First-principles data

We ran r2SCAN+rVV10 on zirconium at the antimony position in monoclinic BiSbTe$_{3}$ in #10 (an ordered alloy) and found that its nearest-neighbour Zr–Te distance, charge state +1 is 2.94 angstrom and its Zr off-site displacement, q = +1 is 0.14 angstrom.